| formula | symmetry | case | functional | result |
|---|---|---|---|---|
| CaCl$_{2}$·6H$_{2}$O | P321 | - | r²SCAN+rVV10 | O–H nearest-neighbor distance 0.97 angstrom; H–Cl nearest-neighbor distance 2.21 angstrom; Ca–O nearest-neighbor distance 2.44 angstrom |
| phosphorus dioxide fluoride | P2$_{1}$2$_{1}$2$_{1}$ | CB electrons | HSE06 + spin-orbit coupling | 300 K Seebeck coefficient when doped to 1e+18 carriers per cubic centimeter -422 μV/K; 300 K Seebeck coefficient when doped to 1e+19 carriers per cubic centimeter -230 μV/K; 300 K Seebeck coefficient when doped to 1e+20 carriers per cubic centimeter -78 μV/K |
| In3GaN4 | Cm | N 1s core level | hybrid DFT (HSE06) | binding energy relative to the valence band maximum 394.51 eV |
| oxovanadium(IV) hydroxide | C2/c | - | r²SCAN+U+rVV10 | calculated E$_{g}$^dir 1.66 eV |
| Sc$_{2}$MgRh$_{4}$In | P4/mmm | - | DFT (r2SCAN) | phonon cutoff energy 40 meV |
| Bi$_{2}$SeS$_{2}$ | R$\bar{3}$m | - | HSE06 + spin-orbit coupling | undoped conductivity σ divided by scattering time τ at 300 K 9.4e-06 ×10¹⁸ per Ω m s; undoped conductivity σ divided by scattering time τ at 600 K 0.016 ×10¹⁸ per Ω m s; undoped conductivity σ divided by scattering time τ at 900 K 0.23 ×10¹⁸ per Ω m s |
| Ag$_{2}$ZnSiTe$_{4}$ | I$\bar{4}$ | at 300 K | r²SCAN+rVV10 | phonon frequency at 50% of cumulative κ$_{lat}$ (grain size 100 nm) 32 cm-1; phonon frequency at 90% of cumulative κ$_{lat}$ (grain size 100 nm) 88 cm-1 |
| SmPdZn | P$\bar{6}$2m | - | DFT (r2SCAN) | total e–ph coupling constant 0.68; relative contribution of the three lowest phonon branches to λ 25 %; superconducting transition temperature neglecting 4f magnetic moments 2.6 K; T$_{c}$ (anisotropic gap, no 4f moments) 2.8 K; T$_{c}$ (McMillan, no 4f moments) 2.8 K; Allen-Dynes superconducting critical temperature in the absence of 4f moments 2.9 K |